First-principles data

We ran harmonic transition-state theory on RPBE//rev-vdW-DF2 on splitting of Zn(C₂H₅)F* into co-products ZnF* and C₂H₅* on the (111) face of rhodium (remark: the saddle is mainly another motion than the bond's breaking) and found that its log10 of the forward rate constant in s⁻¹ (200 °C) is 8.9, its log10 of the forward rate constant in s⁻¹ (300 °C) is 9.5, its log10 of the forward rate constant in s⁻¹ (400 °C) is 9.9, its log10 of the backward rate constant in s⁻¹ (300 °C, per site at unit coverages) is 4.3 and its log10 of the reaction probability per collision from the gas (300 °C) is -4.0. When the dissociation of adsorbed CH₃NCH₂ into adsorbed CH₃NCH and H on Mo(110) is calculated with harmonic transition-state theory on r²SCAN+rVV10//rev-vdW-DF2 (remark: the same calculation in rev-vdW-DF2 missed its lab check on barriers), the log10 of the forward rate constant in s⁻¹ (200 °C) is 10.7, the log10 of the forward rate constant in s⁻¹ (300 °C) is 11.2, the log10 of the forward rate constant in s⁻¹ (400 °C) is 11.5, the log10 of the backward rate constant in s⁻¹ (300 °C, per site at unit coverages) is 3.6 and the log10 of the reaction probability per collision from the gas (300 °C) is 0.0. When the formation of surface-bound Al(Me-amd) and CH₃ species from adsorbed Al(Me-amd)(CH₃) on the Al/Rh-terminated (110) facet of RhAl (Me-amd: N,N'-dimethylacetamidinate) is calculated with harmonic transition-state theory on optB88-vdW//rev-vdW-DF2 (remark: the same calculation in rev-vdW-DF2 missed its lab check on barriers), the log10 of the forward rate constant in s⁻¹ (200 °C) is 5.1, the log10 of the forward rate constant in s⁻¹ (300 °C) is 6.6, the log10 of the forward rate constant in s⁻¹ (400 °C) is 7.6 and the log10 of the backward rate constant in s⁻¹ (300 °C, per site at unit coverages) is 7.6. When SiH₃OCH(CH₃)₂* → CH₃CH(CH₃)O* + SiH₃* on the Si-terminated C49-TiSi₂(021) surface (a < c < b) is calculated with harmonic transition-state theory on rev-vdW-DF2 (remark: this method missed its lab check on barriers; DFT didn't follow the whole path), the log10 of the forward rate constant in s⁻¹ (200 °C) is 4.9, the log10 of the forward rate constant in s⁻¹ (300 °C) is 6.2, the log10 of the forward rate constant in s⁻¹ (400 °C) is 7.1, the log10 of the backward rate constant in s⁻¹ (300 °C, per site at unit coverages) is -5.2 and the log10 of the reaction probability per collision from the gas (300 °C) is -6.3. We ran harmonic transition-state theory on r²SCAN+rVV10//rev-vdW-DF2 on the reaction Ti(CH3)2Cp2* → Ti(CH3)2(Cp)* + (Cp)* on Al-terminated Al3Ti(110) (remark: the same calculation in rev-vdW-DF2 missed its lab check on barriers; may include the slab's own magnetism; it probably has a faster way to split; only an estimate, as no saddle converged) and found that its log10 of the forward rate constant in s⁻¹ (200 °C) is -4.6, its log10 of the forward rate constant in s⁻¹ (300 °C) is -1.2, its log10 of the forward rate constant in s⁻¹ (400 °C) is 1.2, its log10 of the backward rate constant in s⁻¹ (300 °C, per site at unit coverages) is -6.2 and its log10 of the reaction probability per collision from the gas (300 °C) is -13.0. When decomposition of surface-bound CH into carbon and H adatoms on Cu(111) is calculated with harmonic transition-state theory on r²SCAN+rVV10//rev-vdW-DF2 (remark: the same calculation in rev-vdW-DF2 missed its lab check on barriers), the log10 of the forward rate constant in s⁻¹ (200 °C) is -5.0, the log10 of the forward rate constant in s⁻¹ (300 °C) is -1.9, the log10 of the forward rate constant in s⁻¹ (400 °C) is 0.4 and the log10 of the backward rate constant in s⁻¹ (300 °C, per site at unit coverages) is 7.5. We ran harmonic transition-state theory on optB88-vdW//rev-vdW-DF2 on the reaction Ru(acac)* → Ru(CH3C(O)CHC(CH2)O)* + H* on Ru(10-11) (acac: acetylacetonate) (remark: the same calculation in rev-vdW-DF2 missed its lab check on barriers; close to its periodic image, so may depend on the cell's size; the barrier may be too low, as DFT didn't follow the whole path) and found that its log10 of the forward rate constant in s⁻¹ (200 °C) is 9.0, its log10 of the forward rate constant in s⁻¹ (300 °C) is 9.6, its log10 of the forward rate constant in s⁻¹ (400 °C) is 10.1 and its log10 of the backward rate constant in s⁻¹ (300 °C, per site at unit coverages) is 5.8. We ran harmonic transition-state theory on optB88-vdW//rev-vdW-DF2 on the reaction Ti(CH3CH(CH3)O)3(CH3C(CH3)O)* → Ti(CH3CH(CH3)O)3* + CH3C(CH3)O* on N/Ti-terminated TiN(100) (remark: the same calculation in rev-vdW-DF2 missed its lab check on barriers) and found that its log10 of the forward rate constant in s⁻¹ (200 °C) is -1.2, its log10 of the forward rate constant in s⁻¹ (300 °C) is 1.9, its log10 of the forward rate constant in s⁻¹ (400 °C) is 4.0 and its log10 of the backward rate constant in s⁻¹ (300 °C, per site at unit coverages) is 9.8. When the reaction hfac* + NH3* → Hhfac* + NH2* on Ir(211) (Hhfac: hexafluoroacetylacetone (enol), hfac: hexafluoroacetylacetonate) is calculated with harmonic transition-state theory on optB88-vdW//rev-vdW-DF2 (remark: the same calculation in rev-vdW-DF2 missed its lab check on barriers; a lower minimum lies just before the saddle), the log10 of the forward rate constant in s⁻¹ (200 °C, per site at unit coverages) is 0.7, the log10 of the forward rate constant in s⁻¹ (300 °C, per site at unit coverages) is 2.7 and the log10 of the forward rate constant in s⁻¹ (400 °C, per site at unit coverages) is 4.2. When bond cleavage in adsorbed SiCl₃F yielding SiCl₂F* + Cl* on the Mo/Si termination of tetragonal MoSi₂(110) is calculated with harmonic transition-state theory on rev-vdW-DF2 (remark: this method missed its lab check on barriers; the saddle has no imaginary mode on a rigid slab; the barrier may be too low, as DFT didn't follow the whole path), the log10 of the forward rate constant in s⁻¹ (200 °C) is 8.4, the log10 of the forward rate constant in s⁻¹ (300 °C) is 9.1, the log10 of the forward rate constant in s⁻¹ (400 °C) is 9.6, the log10 of the backward rate constant in s⁻¹ (300 °C, per site at unit coverages) is 5.5 and the log10 of the reaction probability per collision from the gas (300 °C) is 0.0. We ran harmonic transition-state theory on r²SCAN+rVV10//rev-vdW-DF2 on the dissociation of adsorbed CH₂NC(CH₃)NC into adsorbed CHNC(CH₃)NC and H on Co(0001) (remark: the same calculation in rev-vdW-DF2 missed its lab check on barriers; its magnetic state may differ from rev-vdW-DF2's) and found that its log10 of the forward rate constant in s⁻¹ (200 °C) is 8.5, its log10 of the forward rate constant in s⁻¹ (300 °C) is 9.3, its log10 of the forward rate constant in s⁻¹ (400 °C) is 9.9 and its log10 of the backward rate constant in s⁻¹ (300 °C, per site at unit coverages) is 8.6.